Simulation summary

| formula | method | remark | solute segregation energy from the preferred site in bulk rhodium (negative for binding) [eV] |
|---|---|---|---|
| grain boundary diffusion of Li along the Σ5 (310)[001] symmetric tilt grain boundary in fcc Rh | GGA-PBEsol | the same calculation in r2SCAN missed its lab check | -0.34 |